Computed values

Within r2SCAN, Pb6SiS8 in F-43m is found to have a volume per atom of 34 Å3/atom.